Simulation summary

CsGaMo2O8 (space group P-3m1) was studied in DFT-r2SCAN, where its volume equals 18.6 Å^3/atom.
Within DFT-r2SCAN, HfFePt₂ (space group I4/mmm, No. 139) is found to have a hafnium site moment of -0.17 μB, an iron site moment of 2.98 μB and a platinum site moment of 0.13 μB.